## CaV₃O₅ (Cmcm, orthorhombic), start: r²SCAN
spin-polarised G₀W₀@r2SCAN results
energy of the lowest unoccupied d state above the CBM (G0W0 from r2SCAN): 0.00 eV

## HfZrC2 (P4/mmm)
DFT-r2SCAN results
crystal elongation from the Wulff construction: 1.01
Wulff shape flatness: 1
Wulff-shape surface energy Σγ_hkl A_hkl/ΣA_hkl: 1.78 J/m2
energy of formation of a 5 nm nanocrystal: -0.828 eV atom⁻¹
sphericity of the equilibrium crystal shape: 0.81

## Sr₄Ni₃O₉ (P321, trigonal)
r2SCAN+U results
remark: the magnetic order is undecided
largest atomic magnetic moment: 1.69 μB
magnetisation μ0M: 0.04 T
ferromagnetic stabilization energy relative to the lowest competing magnetic order: 0.0 meV per magnetic atom

## AgMgGaSe₃ (Cm, monoclinic)
DFT-HSE06 results
valence-band Nv*K* at the HSE06 level: 3.9
smallest principal hole effective mass (HSE06): 0.30 m_e
HSE06 hole effective mass along the heaviest direction: 10.75 m_e
min[E_VB1(k) − E_VB2(k)] for the top two valence bands near the VBM (HSE06): 0.58 eV
assured Nv*K* for holes (HSE06): 3.4
assured HSE06 hole DOS effective mass: 1.73 m_e

## Hf₂TaMn₃ (P4/mmm, tetragonal)
DFT-r2SCAN results
shear modulus μ: 81 GPa
E-modulus: 207 GPa

## Ba₂In₇Ge (P-4m2, tetragonal)
DFT-r2SCAN results
cell volume per atom: 30 Å³/atom

## chalcopyrite zinc tin arsenide (I-42d, tetragonal)
r2SCANh results
calculated Eg (direct): 0.81 eV
volumetric mass density: 5.51 g/cm³
experiment: band gap = 0.73 eV, density = 5.53 g/cm³ (chalcopyrite, pycnometric)

## Sr₁₃Ir₂ (P-1, triclinic), (100) surface plane
DFT-r2SCAN results
workfunction: 2.5 eV

## InGaSeS (R3m, rhombohedral)
r2SCAN+rVV10 results
cell volume per atom: 25 Å³/atom

## MgZn₇O₈ (Cm, monoclinic)
DFT-r2SCAN results
magnetization M: 0.0 μB/atom

## Cs₇RaHg₄Ge₄Te₁₆ (F222, orthorhombic)
HSEsol results
volumetric mass density: 6.13 g/cm³
formation energy with respect to competing phases: 37 meV per atom

## CaZn(CO₃)₂ (R-3, rhombohedral)
DFT-r2SCAN results
hole polaron level above the VBM: 1.90 eV
self-trapping energy of the hole polaron: 0.773 eV